We ran HSE06 on a La$_{Hf}$ center in m-hafnium oxide (spin-1 center in the +1 charge state, symmetry close to C1) (remark: a lower, rearranged state exists) and found that its N↑ − N↓ summed over all Hf atoms is -0.07 electrons, its N↑ − N↓ summed over all La atoms is 0.04 electrons and its N↑ − N↓ summed over all O atoms is 2.03 electrons.